| Crystal | Symmetry | System | Method | Remark | Result |
|---|---|---|---|---|---|
| RuIr2 intermetallic | Cmcm, orthorhombic | - | r²SCAN+SOC | - | N(E) within ~0.4 eV of EF 1.004 states/eV per atom |
| chalcopyrite CdSnAs2 | I-42d | -1.5% biaxial strain in the (100) plane | PET-OMat-S (machine-learned potential) | - | lowest zone-center optical phonon frequency (negative if imaginary) 35.82 cm-1 |
| RbMgAsCl6 | P312, trigonal | - | PET-OMAD-S (machine-learned potential) | - | C44 6.94 GPa; polycrystalline Poisson's ratio ν (Hill average) 0.308; polycrystalline P-wave velocity 3.314 km/s; transverse elastic wave velocity in the polycrystal 1.745 km/s; θD from elastic constants 188.2 K |
| Cu2CdSiSe2Te2 | C2 | - | PET-MAD-S 1.6 (machine-learned potential) | - | formation enthalpy -0.35 eV per atom |
| ZrVSe2Te2 | P3m1, trigonal | - | rVV10 | - | N(E) within ~0.2 eV of EF 0.591 states/eV per atom; spin polarization around the Fermi energy 61.75 %; G_Hill 15.09 GPa; VRH Young's modulus 39.16 GPa; C11 65.43 GPa; C12 32.29 GPa |
| NbVF6 | I4/mmm | -0.5% uniaxial strain along [110] | DFT-PBEsol | - | cell parameter a 5.629 Å; lattice parameter c 7.919 Å; calculated density 3.413 g/cm3; ⟨dNN⟩ 1.977 Å; minimum first-shell coordination distance d_min of Nb 1.988 Å; d_max from Nb to its first coordination shell 2.006 Å |
| Ga4PN2Sb | P-4m2, tetragonal | - | DFT-PBEsol | - | K0 93 GPa |
| RaAsH | R3m | - | PET-MAD-S 1.6 (machine-learned potential) | doubtful: it relaxed to a cell whose proportions differ from the given one's by over 8% | volume per atom 27.2 Å³/atom |
| Mo3IrRhAl3 | P3m1 | - | hybrid DFT (HSE06) | doubtful: it includes the strain energy of another functional's geometry | formation enthalpy -0.41 eV per atom |
| Nb2CuGe | P4/mmm | - | HSEsol | - | C13 158.7 GPa; C33 248.7 GPa; C44 123.8 GPa; polycrystalline Poisson's ratio ν (Hill average) 0.343 |
| Cs4TlBr5 | I4 | -0.5% biaxial strain in the (001) plane | DFT (LDA) | - | volume per atom 39.7 Å³/atom |
| magnesium vanadium oxide Mg2V2O7 | P-1, triclinic | under uniaxial strain of +1.6% in the [100] direction | MACE-MPA-0 (machine-learned potential) | - | energy difference ΔE with respect to the unstrained lattice 1.031 meV/atom; uniaxial stress (tension positive) 1.643 GPa |